First-principles data

* ZnO (zinc monoxide), N_i, q = +1, S = 2/2, without phonon–carrier scattering, orientational average: PBEsol (partly with r²SCAN force constants) + T-matrix and Boltzmann transport (remark: the same calculation in r2SCAN missed its lab check on dopants that give free carriers; the defect's scattering is probably a little low; leaves out scattering by the defect's spin or reorientation; from a small supercell, whose images affect the defect strongly) concentration of defects at which the phonon thermal conductivity at 300 K falls by 10% 3e+19 cm^-3, concentration of defects at which the phonon thermal conductivity at 300 K falls by 50% 4.9e+20 cm^-3
* rhombohedral ZnInGaO4 (IGZO) (R3m, #160), Sr_Ga, orientationally averaged, ordered configuration, -1 charge state, without scattering by free carriers: PBEsol (partly with r²SCAN force constants) + T-matrix and Boltzmann transport (remark: the same calculation in r2SCAN missed its lab check on dopants that give free carriers; the defect's scattering is probably a little low; the real, disordered material conducts heat much less well) concentration of defects at which the phonon thermal conductivity at 300 K falls by 10% 2.4e+19 cm^-3, concentration of defects at which the phonon thermal conductivity at 300 K falls by 50% 6.8e+20 cm^-3
* Si (elemental silicon), Sr_Si, q = +1, S = 1/2, Sr relaxed off-site, no electron-phonon scattering: HSE06 (partly with r²SCAN force constants) + T-matrix and Boltzmann transport (remark: the same calculation in r2SCAN missed its lab check on dopants that give free carriers; leaves out scattering by the defect's spin or reorientation; rough, as its spin state depends on the k-points; rough, as an atom is too loosely held to be harmonic) concentration of defects at which the phonon thermal conductivity at 300 K falls by 10% 1.3e+18 cm^-3, concentration of defects at which the phonon thermal conductivity at 300 K falls by 50% 2.4e+19 cm^-3
* 3C-carborundum (F-43m, #216), Fe_C, +3 charge state with 3 unpaired spins, iron displaced to an interstitial-like position next to its vacated site, excluding scattering by free carriers: r²SCAN + T-matrix and Boltzmann transport (remark: this method missed its lab check on dopants that give free carriers; the defect's scattering is probably a little low; leaves out scattering by the defect's spin or reorientation; may not be converged in the phonon mesh) concentration of defects at which the phonon thermal conductivity at 300 K falls by 10% 2.1e+18 cm^-3, concentration of defects at which the phonon thermal conductivity at 300 K falls by 50% 3.7e+19 cm^-3